Simulation summary

## Ba2RhZnSe6 (Fm-3m)
DFT-r2SCAN results
spin polarisation of the electronic states near the Fermi level: -47.46 %
largest local magnetic moment (spin contribution): 0.475 Bohr magnetons

## intermetallic HfTa2Mn3 (I4/mmm), ordering with I4/mmm symmetry, 56% of pairs unlike
DFT-r2SCAN results
spin polarisation of the electronic states near the Fermi level: -28.57 %
largest local magnetic moment (spin contribution): 0.315 Bohr magnetons

## zirconium cobalt arsenide Zr2CoAs2 (P63/mmc)
DFT-HSE06 results
remark: doubtful
spin polarisation of the electronic states near the Fermi level: -21.94 %

## intermetallic VAl4 (Im-3m)
mBEEF results
spin polarisation of the electronic states near the Fermi level: -65.77 %
largest local magnetic moment (spin contribution): 0.730 Bohr magnetons

## intermetallic Y2TiAu6 (P6/mmm)
DFT-PBEsol results
spin polarisation of the electronic states near the Fermi level: -0.51 %
largest local magnetic moment (spin contribution): 0.528 Bohr magnetons

## rubidium silver ruthenium fluoride Rb2AgRuF6 (Fm-3m), at the lattice parameters of Rb2KRuF6
DFT-r2SCAN results
spin polarisation of the electronic states near the Fermi level: -100 %
largest local magnetic moment (spin contribution): 0.836 Bohr magnetons

## VTaSe4 (P2/c)
HISS results
spin polarisation of the electronic states near the Fermi level: 72.68 %
largest local magnetic moment (spin contribution): 1.959 Bohr magnetons

## intermetallic Ni2Cu4Al (R3m)
DFT-r2SCAN results
remark: doubtful
spin polarisation of the electronic states near the Fermi level: -38.35 %

## intermetallic Mn6NiBi2 (P-62m)
r2SCAN+rVV10 results
remark: doubtful
spin polarisation of the electronic states near the Fermi level: 22.83 %

## Ti2WPt3 (P3m1), at 3 GPa
DFT-r2SCAN results
spin polarisation of the electronic states near the Fermi level: 18.44 %
largest local magnetic moment (spin contribution): 0.661 Bohr magnetons

## titanium manganese arsenide TiMnAs (P-62m), two-up, one-down spin sequence
AM05 results
spin polarisation of the electronic states near the Fermi level: 10.82 %
largest local magnetic moment (spin contribution): 1.361 Bohr magnetons
E − E(FM start): -32.95 meV per Mn atom

## titanium iron boride TiFe2B4 (Immm)
DFT-PBEsol results
spin polarisation of the electronic states near the Fermi level: -58.62 %
largest local magnetic moment (spin contribution): 1.381 Bohr magnetons

## Zr3VS3Se5 (P3m1)
HSE06+D3(BJ) results
spin polarisation of the electronic states near the Fermi level: 28.22 %
largest local magnetic moment (spin contribution): 1.631 Bohr magnetons

## intermetallic Ni8AgAu3 (P-6m2)
DFT-PBEsol results
remark: doubtful: two programs disagree under PBEsol
spin polarisation of the electronic states near the Fermi level: -45.60 %

## uranium nickel phosphide UNi2P2 (I4/mmm), +2.25% [110] uniaxial strain
DFT-PBEsol results
spin polarisation of the electronic states near the Fermi level: 44.69 %
largest local magnetic moment (spin contribution): 1.429 Bohr magnetons
strain energy per atom: 3.874 meV atom⁻¹
tension-positive uniaxial stress: 4.055 GPa

## intermetallic Sc3CoPt2 (P4/mmm), -0.75% isotropic strain within the (001) plane
SCAN results
remark: doubtful
spin polarisation of the electronic states near the Fermi level: 29.11 %
largest local magnetic moment (spin contribution): 1.404 Bohr magnetons

## Co3Zn4 (R-3m)
DFT-PBEsol results
spin polarisation of the electronic states near the Fermi level: -55.29 %
largest local magnetic moment (spin contribution): 1.634 Bohr magnetons
Poisson's ratio (Voigt–Reuss–Hill average): 0.402
polycrystalline longitudinal elastic wave velocity vl: 4.654 km s⁻¹
polycrystalline transverse sound velocity: 1.885 km s⁻¹
elastic Debye temperature θD: 277.8 K

## Cu4Ni2SiGeO10 (Cm), +2.25% [001] uniaxial strain
DFT-PBEsol results
spin polarisation of the electronic states near the Fermi level: -7.10 %
largest local magnetic moment (spin contribution): 1.531 Bohr magnetons

## holmium iron boride HoFe3B2 (P6/mmm)
DFT-r2SCAN results
spin polarisation of the electronic states near the Fermi level: -76.38 %
largest local magnetic moment (spin contribution): 3.470 Bohr magnetons

## intermetallic PtIrNi (P3m1)
DFT-r2SCAN results
spin polarisation of the electronic states near the Fermi level: -31.30 %
largest local magnetic moment (spin contribution): 0.981 Bohr magnetons

## intermetallic LaY2Co4In2 (C2/m)
DFT-r2SCAN results
spin polarisation of the electronic states near the Fermi level: -29.40 %
largest local magnetic moment (spin contribution): 1.676 Bohr magnetons

## GdTe2 (P4/nmm), +2% uniaxial strain along [001], other dimensions held
mBEEF results
spin polarisation of the electronic states near the Fermi level: -16.19 %
largest local magnetic moment (spin contribution): 6.842 Bohr magnetons

## intermetallic NiCo2Cu2Al (Imm2), at the lattice parameters of IrCo2Cu2Al
r2SCAN+rVV10 results
spin polarisation of the electronic states near the Fermi level: -50.17 %
largest local magnetic moment (spin contribution): 1.899 Bohr magnetons

## FeCl2F6 (R-3)
rev-vdW-DF2 results
spin polarisation of the electronic states near the Fermi level: 97.03 %
largest local magnetic moment (spin contribution): 2.243 Bohr magnetons